First-principles data

r2SCAN gives the (10-11) facet of ordered ScTe<sub>0.5</sub>Se<sub>0.5</sub> [R3m, #160] (top layer Te, then Sc and, on the other side, top layer Se, then Sc) an avg. surface energy γ<sub>s</sub> of 0.83 J/m2 and an azimuthally averaged mean surface stress (tensile > 0) of 0.6 N/m.